Calculated properties

We ran r2SCAN + a Boltzmann size-effect model on θ-CuGa₂ (monocrystalline with (100) top facet, current flow in the plane of that facet and normal to [010], zero surface specularity) (remark: not checked against measurements; its bulk resistivity comes from a calculation that missed its lab check) and found that its electrical resistivity as a 5 nm thin film at 295 K is 21.6 μΩ-cm, its electrical resistivity as a 10 nm thin film at 295 K is 15.8 μΩ-cm and its electrical resistivity as a 20 nm thin film at 295 K is 12.5 μΩ-cm. When LaCu₂ (P6/mmm, No. 191) (single-crystalline, (101̄0) top surface, I ∥ [0001], specularity parameter p = 0 at all surfaces) is calculated with r2SCAN + a Boltzmann size-effect model (remark: not checked against measurements; its bulk resistivity comes from a calculation that missed its lab check), the electrical resistivity as a 5 nm thin film at 295 K is 38.0 μΩ-cm, the electrical resistivity as a 10 nm thin film at 295 K is 32.7 μΩ-cm and the electrical resistivity as a 20 nm thin film at 295 K is 29.8 μΩ-cm.